| Formula | Functional | Remark | Result |
|---|---|---|---|
| glassy Ge–As–Te–Se (50 at.% Ge, 17 at.% As, 9 at.% Te and 24 at.% Se) | r²SCAN+rVV10 | a learned potential made the glass | constant-volume specific heat (harmonic approximation, 500 K) 0.308 J/g·K; constant-volume specific heat (harmonic approximation, 600 K) 0.310 J/g·K |
| glassy Si0.49Y0.3B0.21Ox | r²SCAN+rVV10 | a learned potential made the glass | constant-volume specific heat (harmonic approximation, 100 K) 0.238 J/g·K; constant-volume specific heat (harmonic approximation, 150 K) 0.362 J/g·K; constant-volume specific heat (harmonic approximation, 200 K) 0.462 J/g·K; constant-volume specific heat (harmonic approximation, 250 K) 0.544 J/g·K; constant-volume specific heat (harmonic approximation, 300 K) 0.610 J/g·K; constant-volume specific heat (harmonic approximation, 400 K) 0.710 J/g·K |
| melt-quenched amorphous Co–Cr–B (75 at.% Co, 5 at.% Cr and 20 at.% B) | r²SCAN | a learned potential made the glass | constant-volume specific heat (harmonic approximation, 100 K) 0.224 J/g·K; constant-volume specific heat (harmonic approximation, 150 K) 0.319 J/g·K; constant-volume specific heat (harmonic approximation, 200 K) 0.377 J/g·K; constant-volume specific heat (harmonic approximation, 250 K) 0.413 J/g·K; constant-volume specific heat (harmonic approximation, 300 K) 0.438 J/g·K; constant-volume specific heat (harmonic approximation, 400 K) 0.466 J/g·K |
| amorphous As32Ge30Te38 | r²SCAN+rVV10 | a learned potential made the glass | constant-volume specific heat (harmonic approximation, 500 K) 0.261 J/g·K; constant-volume specific heat (harmonic approximation, 600 K) 0.262 J/g·K |